Calculated properties

Crystal & Case & Method & Remark & Result \\
\hline
HF adsorbed at 4.5 nm⁻² on hydroxylated bixbyite In$_2$O$_3$(111) bearing 3.4 bridge-bonded OH per nm² & simulation cell with a 1.78 nm² cross-section parallel to the surface & r2SCAN+rVV10 & a rebuilt layer, which a real surface needn't reach; from a provisional projection & ICOHP_avg,before of retained O–In back bonds for surface O that ends up bonded to 1 added H -4.01 eV; bond-averaged ICOHP for intact back bonds from surface O with 1 added H to neighboring In, after modification -3.18 eV \\
initially clean InP(110) after adsorption of 20.4 F atoms per nm² & simulation cell with a 1.47 nm² cross-section parallel to the surface & r2SCAN+rVV10 & a rebuilt layer, which a real surface needn't reach; from a provisional projection & ICOHP_avg,before of retained P–In back bonds for surface P that ends up bonded to 4 added F -5.07 eV; bond-averaged ICOHP for intact back bonds from surface P with 4 added F to neighboring In, after modification -3.98 eV \\